Computed values

| formula | system | method | remark | peak energy of the proposed reaction pathway with respect to the separately adsorbed reactants [eV] |
|---|---|---|---|---|
| the reaction Ni(tmeda)Cl2* + Al* → Ni(tmeda)Cl* + AlCl* on Ni(111) | tmeda: tetramethylethylenediamine | r2SCAN+rVV10//rev-vdW-DF2 | the same calculation in rev-vdW-DF2 missed its lab check; no saddle was found on the path; further bonds break past the saddle | 0.08 |
| the reaction Mo(CH2CHCH2)Cp(CO)2* + O* → Mo(CH2CHCH2)Cp(CO)* + CO2* on Mo(110) precovered with 9.1 O per nm² | 1.75 nm² cell | optB88-vdW//rev-vdW-DF2 | the same calculation in rev-vdW-DF2 missed its lab check on clean surfaces' barriers; the barrier may be too high, as the path starts above the reactants' lowest state; a lower path, on which other bonds change too, may exist; no saddle, and the path may rise further | 1.69 |
| step in which adsorbed Al(CH3)2 and adsorbed RhCl3 react to give adsorbed Al(CH3)2Cl and adsorbed RhCl2 on Al/Rh-terminated RhAl(110) | - | rev-vdW-DF2 | this method missed its lab check; close to its periodic image, so may depend on the cell's size; no saddle, as the path falls straight to the products | 0.03 |
| the reaction RhCl(CO)2* + Al* → Rh(CO)2* + AlCl* on Rh(111) precovered with 11.9 Al per nm² | 1.01 nm² cell | rev-vdW-DF2 | this method missed its lab check on clean surfaces' barriers; a bond is so stretched that an adsorbate may be little more than its pieces; an adsorbed state may be short-lived; it may split as it lands; the surface itself rearranges; the layer rearranges into a higher form than its reference, and a lower one may exist; the search may have missed a lower arrangement of the layer; the barrier may be too low, as DFT didn't follow the whole path; no saddle, as the path falls straight to the products | 0.09 |